{"compound": "Cu2O", "space_group": "Pn-3m, No. 224", "system": "neutral O_i defect, 24-atom supercell, Cu-rich conditions", "method": "SevenNet-l3i5 (machine-learned potential)", "formation energy [eV]": 1.28}
{"compound": "GeS", "system": "neutral Ge_S defect in a sheet, 32-atom supercell, S-rich conditions", "method": "PBE+D3", "remark": "doubtful: it includes the strain energy of another functional's geometry", "formation energy [eV]": 2.85}
{"compound": "alpha2-Ti3Ga", "system": "neutral V_Ga defect, 24-atom supercell, Ti-rich conditions", "method": "r²SCAN+D3(BJ)", "formation energy [eV]": 3.00}
{"compound": "W5Ge3", "space_group": "P63/mcm, No. 193", "system": "neutral V_Ge defect, 32-atom supercell, Ge-rich conditions", "method": "PBE", "remark": "doubtful: it includes the strain energy of another functional's geometry", "formation energy [eV]": 0.43}
{"compound": "MgBeZn2S4", "space_group": "R3m", "system": "neutral Mg vacancy, 32-atom cell, from the pure elements", "method": "PBEsol+D3", "remark": "doubtful: it includes the strain energy of another functional's geometry", "formation energy [eV]": 5.42}
{"compound": "GaAlAs2", "space_group": "Cm", "system": "neutral As-on-Ga antisite (site 3 of 3), 36-atom cell, from the pure elements", "method": "PBEsol+D3(BJ)", "remark": "doubtful: it includes the strain energy of another functional's geometry", "formation energy [eV]": 2.00}
{"compound": "Ge3Si3N8", "space_group": "Cc", "system": "neutral Si vacancy (site 1 of 3), 28-atom cell, from the pure elements", "method": "PBE", "formation energy [eV]": 11.17}
{"compound": "ordered PbZr0.5Ti0.5O3", "space_group": "Amm2, No. 38", "system": "neutral V_Pb defect, 30-site supercell, all Δμ = 0 relative to the elemental phases", "method": "SevenNet-0+D3(BJ) (machine-learned potential)", "formation energy [eV]": 4.14}
{"compound": "ZrTa4C5", "space_group": "C2/m", "system": "neutral Ta vacancy (site 1 of 2), 30-atom cell, from the pure elements", "method": "PBEsol", "formation energy [eV]": 5.17}
{"compound": "TaWMo2Si8", "space_group": "Pmmm, No. 47", "system": "neutral Ta_Si defect (next to 4 Mo, 5 Si and 1 Ta), 24-site supercell, all Δμ = 0 relative to the elemental phases", "method": "r²SCAN+rVV10", "remark": "doubtful: it includes the strain energy of another functional's geometry", "formation energy [eV]": 2.31}
{"compound": "W3MoGeSi7", "space_group": "Pmm2", "system": "neutral Ge-on-W antisite (next to 1 Ge and 9 Si), 24-atom cell, from the pure elements", "method": "LAK", "remark": "doubtful: it includes the strain energy of another functional's geometry", "formation energy [eV]": 6.31}
{"compound": "HfTe5", "space_group": "Cmcm, No. 63", "system": "neutral V_Te defect (next to 1 Hf and 5 Te), 36-atom supercell, Te-rich conditions", "method": "SevenNet-0+D3(BJ) (machine-learned potential)", "formation energy [eV]": 0.67}